clean Ni(111) surface after uptake of 9.6 S atoms/nm², A = 0.62 nm² per surface cell
functional: r²SCAN+rVV10
remark: a rebuilt layer, which a real surface needn't reach; from a provisional projection; its electronic state is in doubt
pre-modification mean ICOHP of intact back bonds to Ni for lifted surface Ni coordinated by 3 added S: -1.15 eV
modified-surface mean ICOHP for the intact backbonds to Ni at a lifted surface Ni atom that binds 3 of the introduced S atoms: -0.48 eV